Computed values

## YSc4 (I4/m), (110) surface, 20.7 Å film
HSE results
remark: doubtful: it includes the strain energy of another functional's geometry
γ_surf: 1.27 J/m2

## As1 Ba1 O6 Sb1 (No. 149), (112̄0) slab, 10.3 Å film
DFT-LDA results
remark: doubtful: it includes the strain energy of another functional's geometry
γ_surf: 1.13 J/m2

## Ag4 In1 Sc5 (No. 123), (110) slab, 9.6 Å film
PET-OMAD-S (machine-learned potential) results
γ_surf: 1.15 J/m2

## Ir2 Si2 Sr1 (No. 129), (100) slab, 8.3 Å film
SCAN+rVV10 results
remark: doubtful: it includes the strain energy of another functional's geometry
γ_surf: 1.71 J/m2

## AuAlS2 (P2/c), (010) surface, 7.1 Å film
HSE results
γ_surf: 0.09 J/m2

## Pt1 Rh1 (No. 166), (101̄1) slab, 7.0 Å film
WC results
remark: doubtful: it includes the strain energy of another functional's geometry
γ_surf: 2.52 J/m2

## Au1 La5 (No. 123), (110) slab, 10.5 Å film
optPBE-vdW results
remark: doubtful: it includes the strain energy of another functional's geometry
γ_surf: 0.83 J/m2

## Fe4 Si2 Zr1 (No. 136), (001) slab, 9.2 Å film
GGA-PBEsol results
γ_surf: 2.92 J/m2